We ran r2SCAN+rVV10 shifted to the HSE06 gap on C18H17ClO2S in P-1 and found that its refractive index at 589 nm (at 42° from c) is 1.71, its refractive index at 589 nm (at 44° from b) is 1.87 and its refractive index at 589 nm (at 29° from a) is 2.01.